Computed values

We ran PBEsol on HSE06 geometries on the vacancy–Ge complex (V_Al–Ge_Al) in sapphire (alumina) (charge -1, spin 1/2, about C1 symmetry, nucleus: O with 3 Al at 1.87 to 1.99 Å, with the most spin) and found that its a_iso(¹⁷O) is -25.4 MHz, its anisotropic ¹⁷O hyperfine coupling constant b (A∥ = a + 2b) is -85.8 MHz, its ¹⁷O quadrupole coupling constant is -7.82 MHz and its atomic spin population (Voronoi partitioning) is 0.560 electrons.
When the vacancy–Si complex (V_Zn–Si_Zn) in ZnO (zinc oxide) (charge +2, spin 1, about Cs symmetry, nucleus: O with 4 Zn at 1.95 to 1.99 Å, 3.02 Å from the atom with the most spin, mean of 2 alike) is calculated with hybrid DFT (HSE06), the a_iso(¹⁷O) is -2.39 MHz, the anisotropic ¹⁷O hyperfine coupling constant b (A∥ = a + 2b) is -3.20 MHz, the ¹⁷O quadrupole coupling constant is -0.71 MHz, the EFG asymmetry (Vxx − Vyy)/Vzz is 0.27, the atomic spin population (Voronoi partitioning) is 0.034 electrons and the site-projected net spin of s character (PAW sphere) is 0.001 electrons.
When Ca substituting for In (Ca_In) in bixbyite indium oxide (space group Ia-3) (charge 0, spin 1/2, on the In site with 6 O at a mean 2.18 Å, about C1 symmetry, nucleus: O with 4 In at 2.12 to 2.25 Å, 2.71 Å from the atom with the most spin) is calculated with r2SCAN on HSE06 geometries (remark: a lower, rearranged state exists; in a test radical the isotropic part was over 25% off the all-electron value), the a_iso(¹⁷O) is -12.0 MHz and the anisotropic ¹⁷O hyperfine coupling constant b (A∥ = a + 2b) is -18.1 MHz.
We ran DD-PBE0 on HSE06 geometries on Si substituting for Zr (Si_Zr) in monoclinic zirconia (space group P21/c) (charge -1, spin 1/2, about C1 symmetry, nucleus: O with 3 Zr at 2.08 to 2.14 Å, 2.83 Å from the atom with the most spin) and found that its a_iso(¹⁷O) is -39.0 MHz, its anisotropic ¹⁷O hyperfine coupling constant b (A∥ = a + 2b) is -3.87 MHz, its ¹⁷O quadrupole coupling constant is 0.84 MHz and its atomic spin population (Voronoi partitioning) is 0.047 electrons.
We ran DD-PBE0 on HSE06 geometries on the O–H complex (O_i–H_i) in HfZrO4 (HZO) (space group Pc) (polar orthorhombic phase, Hf and Zr in alternate (001) planes, charge 0, spin 1/2, about C1 symmetry, nucleus: O with 2 O at 2.05 to 2.30 Å, 2 Hf at 2.08 to 2.13 Å and 1 Zr at 2.23 Å, part of the defect and with the most spin) (remark: this charge is never the stable one) and found that its a_iso(¹⁷O) is -50.2 MHz, its anisotropic ¹⁷O hyperfine coupling constant b (A∥ = a + 2b) is -89.7 MHz, its ¹⁷O quadrupole coupling constant is -8.20 MHz and its atomic spin population (Voronoi partitioning) is 0.551 electrons.
We ran r2SCAN on HSE06 geometries on the F–Mg complex (F_i–Mg_Zn) in InGaZnO4 (IGZO) (space group P2/m) (Ga and Zn ordered in rows, charge 0, spin 1/2, about C1 symmetry, nucleus: O with 1 Ga at 1.81 Å, 1 Zn at 2.08 Å and 1 Mg at 2.18 Å, with the most spin) (remark: a lower, rearranged state exists; in a test radical the isotropic part was over 25% off the all-electron value) and found that its a_iso(¹⁷O) is -79.7 MHz and its anisotropic ¹⁷O hyperfine coupling constant b (A∥ = a + 2b) is -92.8 MHz.
We ran PBEsol on HSE06 geometries on interstitial Fe (Fe_i) in monoclinic hafnium oxide (charge +2, spin 2, about Ci symmetry, nucleus: O with 1 Fe at 1.94 Å and 3 Hf at 2.16 to 2.21 Å, 1.94 Å from the atom with the most spin, mean of 2 alike) and found that its a_iso(¹⁷O) is -10.6 MHz, its anisotropic ¹⁷O hyperfine coupling constant b (A∥ = a + 2b) is -1.38 MHz, its ¹⁷O quadrupole coupling constant is 1.73 MHz and its atomic spin population (Voronoi partitioning) is 0.134 electrons.
When interstitial O (O_i) in cubic yttrium oxide (charge +1, spin 1/2, about C1 symmetry, nucleus: O with 4 Y at 2.26 to 2.37 Å, 3.75 Å from the atom with the most spin) is calculated with hybrid DFT (HSE06), the a_iso(¹⁷O) is -2.14 MHz, the anisotropic ¹⁷O hyperfine coupling constant b (A∥ = a + 2b) is -2.52 MHz, the ¹⁷O quadrupole coupling constant is -0.65 MHz, the EFG asymmetry (Vxx − Vyy)/Vzz is 0.73, the atomic spin population (Voronoi partitioning) is 0.013 electrons and the integrated p spin density inside the atomic PAW sphere is 0.012 electrons.
When the N–B complex (N_O–B_Si) in α-quartz silica (space group P3221) (charge +1, spin 1/2, about C1 symmetry, nucleus: O with 1 N at 1.33 Å and 1 Si at 1.75 Å, 1.33 Å from the atom with the most spin) is calculated with DD-PBE0 on HSE06 geometries, the a_iso(¹⁷O) is -46.0 MHz, the anisotropic ¹⁷O hyperfine coupling constant b (A∥ = a + 2b) is -47.6 MHz, the ¹⁷O quadrupole coupling constant is -13.2 MHz and the atomic spin population (Voronoi partitioning) is 0.248 electrons.
We ran DD-PBE0 on HSE06 geometries on the H–vacancy complex (H_i–V_Ge) in rutile germanium dioxide (space group P42/mnm) (charge -2, spin 1/2, about Cs symmetry, nucleus: O with 3 Ge at 1.87 to 1.91 Å, 2.66 Å from the atom with the most spin, mean of 2 alike) and found that its a_iso(¹⁷O) is -4.03 MHz, its anisotropic ¹⁷O hyperfine coupling constant b (A∥ = a + 2b) is -3.76 MHz, its ¹⁷O quadrupole coupling constant is 7.65 MHz and its atomic spin population (Voronoi partitioning) is 0.018 electrons.
When Fe on Ti's site in anatase TiO2 (space group I41/amd) (charge +1, spin 3/2, about D2d symmetry, nucleus: O with 3 Ti at 1.88 to 1.99 Å, 4.21 Å from the atom with the most spin, mean of 4 alike) is calculated with DD-PBE0 on HSE06 geometries (remark: a lower, rearranged state exists), the a_iso(¹⁷O) is 0.18 MHz, the anisotropic ¹⁷O hyperfine coupling constant b (A∥ = a + 2b) is 0.27 MHz, the ¹⁷O quadrupole coupling constant is -1.49 MHz and the atomic spin population (Voronoi partitioning) is -0.005 electrons.
We ran PBEsol on HSE06 geometries on interstitial H in HfSiO4 (space group I41/amd) (charge 0, spin 1/2, about C2 symmetry, nucleus: O with 1 Si at 1.64 Å and 2 Hf at 2.12 to 2.29 Å, 1.92 Å from the atom with the most spin, mean of 2 alike) (remark: this charge is never the stable one) and found that its a_iso(¹⁷O) is -46.8 MHz, its anisotropic ¹⁷O hyperfine coupling constant b (A∥ = a + 2b) is -19.4 MHz, its ¹⁷O quadrupole coupling constant is -2.33 MHz and its atomic spin population (Voronoi partitioning) is 0.115 electrons.
When Cu on Ga's site in β-Ga2O3 (space group C2/m) (charge -1, spin 1/2, on the Ga site with 6 O at a mean 2.00 Å, about C1 symmetry, nucleus: O with 3 Ga at 1.83 to 2.01 Å and 1 Cu at 2.25 Å, 2.25 Å from the atom with the most spin) is calculated with PBEsol on HSE06 geometries, the a_iso(¹⁷O) is -4.55 MHz, the anisotropic ¹⁷O hyperfine coupling constant b (A∥ = a + 2b) is -3.72 MHz, the ¹⁷O quadrupole coupling constant is 3.49 MHz and the atomic spin population (Voronoi partitioning) is 0.018 electrons.